DFT results

## triclinic Na4TeO5 (space group P-1, No. 2)
HSE06 results
calculated least direct gap: 4.16 eV
calculated band gap with spin-orbit coupling: 4.03 eV

## KMnPO4 (space group P-1)
r2SCAN+U results
calculated least direct gap: 3.74 eV